Computed values

DFT (PBE) run on PX-phase PbTiO₃ (remark: doubtful: it includes the strain energy of another functional's geometry) finished: energy of formation = -2.28 eV/atom; vs experiment: PbTiO3 (tetragonal, P4mm): formation enthalpy = -1145.2 kJ/mol (298 K)
DFT (PBE) run on Au₁₀CdSn (C2) finished: energy of formation = -0.07 eV/atom
MACE-MPA-0 (machine-learned potential) run on Ni₄GaAl₇ (R3m) finished: energy of formation = -0.44 eV/atom
MACE-MPA-0+D3(BJ) (machine-learned potential) run on CdZn3O4 (R3m) finished: energy of formation = -1.43 eV/atom
WC run on Mn4Hg3Pd (Im-3m) (remark: doubtful: it includes the strain energy of another functional's geometry) finished: energy of formation = 0.00 eV/atom
MACE-MPA-0 (machine-learned potential) run on AgZn (P-6m2) finished: energy of formation = -0.05 eV/atom; vs experiment: AgZn (β-brass (B2), Pm-3m): formation enthalpy = -6.27 kJ/mol (298 K)
MACE-MPA-0 (machine-learned potential) run on PbCuO₂ (P4/mmm) finished: energy of formation = -0.86 eV/atom
r2SCAN meta-GGA run on ZrSnSe₄, freestanding sheet (remark: doubtful: it includes the strain energy of another functional's geometry) finished: energy of formation = -0.92 eV/atom
DFT (PBE) run on AlGa₃O₆ (R3) finished: energy of formation = -2.11 eV/atom
DFT-LDA run on CdZnS₂ (P6̄m2) finished: energy of formation = -0.50 eV/atom
PBE+D3(BJ) run on WSbBr (P6̄m2) finished: energy of formation = 0.29 eV/atom
PBE+U run on Li5Cr4MnO10 (R-3m) finished: energy of formation = -2.34 eV/atom
AM05 run on Ga₄AlAsPSb₃ (P1), P1 order with 80% unlike pairs (remark: doubtful: it includes the strain energy of another functional's geometry) finished: energy of formation = -0.19 eV/atom
DFT-LDA run on InAlN₂ (R3̄m) (remark: doubtful: it includes the strain energy of another functional's geometry) finished: energy of formation = -0.68 eV/atom
DFT (PBE) run on ZrRu₃B₂ (P6/mmm) finished: energy of formation = -0.46 eV/atom
PW91 run on Ga₂GeSiO₇ (Cm) (remark: doubtful: it includes the strain energy of another functional's geometry) finished: energy of formation = -1.96 eV/atom